When SmMg2Zr intermetallic (Fm-3m) is calculated with r2SCAN, the density is 4.77 g/cm³, the energy above competing phases is 134 meV/atom and the states at Fermi level is 0.77 per eV per atom.

When ZrTi2Ga intermetallic (Cmcm) is calculated with r2SCAN, the density is 5.80 g/cm³, the energy above competing phases is 29 meV/atom, the cohesive energy is 4.85 eV/atom and the states at Fermi level is 1.08 per eV per atom.